Formula, Method, Shortest Ag-Ag distance [Å]
Σ51 (117)[1-10] symmetric tilt grain boundary in fcc Ag, r²SCAN, 2.73